First-principles data

## aqueous-phase H3PO4 attack cleaving the Ge–N linkage of the Ge(OH)3-NHGe(OH)3 cluster representing an oxidized germanium nitride surface, 3 further explicit waters, etchant at 1 mol/L, associative path
ωB97M-V/C-PCM//B3LYP-D4 results
remark: this method missed its lab check
Gibbs free energy of the reactant complex relative to the separated reactants at 25 °C: 29.0 kJ mol⁻¹
free energy of the Ge–O bond-forming transition state TS1 relative to the isolated reactants at 25 °C: 22.1 kJ mol⁻¹
free energy of the adduct intermediate relative to the isolated reactants at 25 °C: -14.0 kJ mol⁻¹
ΔG‡(TS2) with respect to the separated reactants for Ge–N bond scission at 25 °C: 2.2 kJ mol⁻¹
G(product complex) − G(separated reactants) at 25 °C: -17.5 kJ mol⁻¹

## shorted MIM capacitor with a wurtzite Al0.86Sc0.14N(0001) dielectric and Cu(111) electrodes, 8 cation planes thick, ordered alloy with zigzag chains of the rarer cation, fcc Cu strained to fit the film, abrupt single-domain model
PBEsol on r2SCAN+rVV10 geometries results
remark: the same calculation in HSE06 missed its lab check
Schottky barrier for electrons ΦBn (P away from the contact): 1.74 eV
conduction-band offset from the electrode Fermi level (P toward the interface): 1.64 eV
hole barrier height for polarization directed away from the interface: 1.60 eV
EF − EV at the interface that the polarisation points towards: 1.70 eV